DFT results

Formula & Space group & System & Functional & Calculated band gap [eV] \\
\hline
Ta2MoGa2 & #127 & - & GGA-PBEsol & 0.00 \\
V5AlC2 & #71 & - & BEEF-vdW & 0.00 \\
La4CoAg2 & #12 & P = 6 GPa & r2SCAN+SOC & 0.00 \\
Pt2Sn5 & #166 & - & HSE & 0.00 \\
LiZrPdAl & #216 & - & rMS-RPBEl & 0.83 \\
HfSnPtSe6 & R3 & at 4 GPa & HSE12 & 1.09 \\
TaTiMo5Pd & Immm & - & GGA-PBEsol & 0.00 \\
C14H24N2NiO15P4 & #15 & P = 0.5 GPa & r²SCAN & 3.00 \\